Calculated properties

| Compound | Symmetry | Method | Remark | Theoretical Eg [eV] |
|---|---|---|---|---|
| Hg2Cr2TiS6 | C2/m | HSE06 | - | 0.00 |
| KLiWS4 | P21/m | HSE06 | - | 2.42 |
| Pr2PuN4 | Pbam | HSE06 | 4f levels left out | 1.88 |
| Li2In2Se3S | C2 | r2SCAN+rVV10 | - | 2.20 |
| La2Au4SnGe3 | P-4m2 | HSE06 | - | 0.00 |
| ScVP | Pnma | r²SCAN | - | 0.00 |
| CuGe3P4 | Pmn21 | HSE06 | - | 0.00 |
| C13H14O3S | P-1 | r2SCAN+rVV10 | - | 3.45 |
| BaSrCaWO6 | P-1 | HSE06 | - | 4.51 |
| K3LiNp2S6 | C2/m | r2SCAN+rVV10 | - | 1.14 |
| Rb2KMnF6 | I4/m | HSE06 | - | 3.70 |
| AuV2O6 | Ibam | HSE06 | - | 1.63 |
| C12H14Br2SiZr | C2/c | HSE06 | - | 3.52 |
| CsIn2MoF8 | P-1 | r2SCAN+U | - | 3.51 |
| Co5PdTe12 | C2/m | r2SCAN+rVV10 | - | 0.00 |
| C10H10BCl2F4Mo | Pmmn | HSE06 | - | 2.71 |
| PbC4N6 | Pnma | HSE06 | - | 4.77 |
| Ba2YNi3O7 | Pmmm | HSE06 | - | 0.00 |
| LiCuF6 | C2/c | HSE06 | - | 2.26 |
| Y7In | Fm-3m | r²SCAN | - | 0.00 |
| Na2Cr2AsS6 | C2/m | HSE06 | - | 0.80 |
| TlZnSbCl6 | P312 | HSE06 | - | 3.82 |
| SeS | C2 | r2SCAN+rVV10 | - | 1.73 |
| SrCrAmO4 | I4mm | HSE06 | - | 2.71 |